Simulation summary

formula, space group, system, method, density of states within about 0.4 eV of the Fermi level [states/eV per atom]
monoclinic Hf5N6Nb, C2/m, "(001) biaxial strain, ε_∥ = +1.5%, ε_⊥ = 0", LDA, 0.305